post-reaction complex of the abstraction MoOCl₃ + SiCl₃ → MoOCl₂ + SiCl₄ in the gas phase, triplet state by ωB97X-D3(BJ) => Mo–Cl distance (bond broken in the reaction) 2.72 angstrom, Mo-Cl MBO (bond broken on reaction) 0.30, r(Si–Cl) for the bond made in the reaction 2.07 angstrom, Mayer bond order of the Si–Cl bond formed in the reaction 1.04